Calculated properties

crystal; case; method; remark; Bader charge of Hf (ground state) [e]; Bader charge of Hf (with the core hole, counting its charge) [e]
am-HfO2 with a surface F concentration of 6.7 at./nm²; "surface Hf atom (bonded to 3 O and 3 F, and to O of the adsorbate; 2.7 Å below the adsorbate-free surface's top heavy atom) beside intact adsorbed EtOH, coverage 0.84 per nm²"; r2SCAN on r2SCAN+rVV10 geometries; "one small patch, and a learned potential made the glass; the surface is metastable, as it has a lower form; a bond of the surface opens"; 2.70; 2.87